Task: estimate the TASK result for a substitutional Au impurity at the Sc site in hexagonal delafossite CuScO$_{2}$ (1/8 substitution).
Answer: net spin moment of the cell 2 μB and largest spin moment on one atom 0.788 μB

Q: What does SOGGA give for Pb substituting for Y (site 2 of 2) in Y2MnSnO6 (space group R3) (1 in 8)?
A: The net spin moment of the cell is 19 μB and the largest spin moment on one atom is 4.336 μB.

Q: What does HSE06 hybrid DFT give for a substitutional Lu impurity at the Ti site in half-Heusler PtTiGe (1/8 substitution) (remark: doubtful)?
A: The net spin moment of the cell is 0.250 μB and the largest spin moment on one atom is 0.030 μB.

Q: What does HSE06 hybrid DFT give for Ta substituting for U in USiS (space group P4/nmm) (1 in 8)?
A: The net spin moment of the cell is 14.97 μB and the largest spin moment on one atom is 1.914 μB.

Task: estimate the r²SCANh result for a substitutional Ni impurity at the Zn site in zinc telluride ZnTe (space group P6$_{4}$22) (1/12 substitution).
Answer: net spin moment of the cell 2 μB and largest spin moment on one atom 1.259 μB

Task: estimate the r²SCAN+D4 result for a neutral Sb interstitial in Al3AsSb2 (space group P63mc) (48-atom cell) (remark: doubtful: the moment doesn't fit the electron count, so bands are partly filled on this k-mesh).
Answer: net spin moment of the cell 0.778 μB and largest spin moment on one atom 0.067 μB

Q: What does DFT (PBEsol) give for a substitutional Bi impurity at the Li site (site 2 of 2) in hexagonal LiO (space group P6$_{3}$/mmc) (1/16 substitution) (remark: doubtful: the moment doesn't fit the electron count, so bands are partly filled on this k-mesh)?
A: The net spin moment of the cell is 0.924 μB and the largest spin moment on one atom is 0.309 μB.

Task: estimate the r²SCAN+rVV10 result for a substitutional Fe impurity at the In site (site 4 of 4) in In$_{2}$BAs$_{3}$ (space group P3m1) (1/16 substitution) (remark: doubtful: the moment doesn't fit the electron count, so bands are partly filled on this k-mesh).
Answer: net spin moment of the cell 3.375 μB and largest spin moment on one atom 2.978 μB

Task: estimate the SCAN+rVV10 result for a substitutional C impurity at the N site in MnN$_{4}$H$_{8}$Cl$_{2}$ (space group C2/m) (1/12 substitution).
Answer: net spin moment of the cell 14 μB and largest spin moment on one atom 4.529 μB

Task: estimate the DFT-LDA result for a neutral vacancy on the As sublattice in NpAsSe (space group P4/nmm) (24-site supercell) (remark: doubtful).
Answer: net spin moment of the cell 29.64 μB

Q: What does DFT-LDA give for a substitutional Re impurity at the Mg site in B1 MgO (1/27 substitution)?
A: The net spin moment of the cell is 1 μB and the largest spin moment on one atom is 0.786 μB.

Q: What does r2SCAN meta-GGA give for a substitutional F impurity at the O site (next to 1 Mo) in natrochalcite-type NaH$_{3}$Co$_{2}$Mo$_{2}$O$_{10}$ (1/20 substitution)?
A: The net spin moment of the cell is 11 μB and the largest spin moment on one atom is 2.606 μB.

Task: estimate the DFT (PBEsol) result for a substitutional Pd impurity at the Ge site in orthorhombic MgGeN$_{2}$ (1/8 substitution).
Answer: net spin moment of the cell 1.999 μB and largest spin moment on one atom 0.762 μB

Task: estimate the SCAN+rVV10 result for a substitutional Bi impurity at the Sn site in calcium tin oxide Ca$_{6}$SnO$_{8}$ (space group Fm$\bar{3}$m) (1/4 substitution).
Answer: net spin moment of the cell 1 μB and largest spin moment on one atom 0.190 μB

Task: estimate the r²SCAN+D3(BJ) result for a substitutional Zr impurity at the Bi site (site 1 of 2) in calcium bismuth oxide Ca$_{2}$Bi$_{2}$O$_{7}$ (space group Imma) (1/8 substitution).
Answer: net spin moment of the cell 1 μB and largest spin moment on one atom 0.336 μB

Q: What does DFT (PBEsol) give for a substitutional Cl impurity at the Se site in SnHgCu$_{2}$S$_{2}$Se$_{2}$ (space group Fmm2) (Cl doping level: 25%) (remark: doubtful: the moment doesn't fit the electron count, so bands are partly filled on this k-mesh)?
A: The net spin moment of the cell is 0.825 μB and the largest spin moment on one atom is 0.103 μB.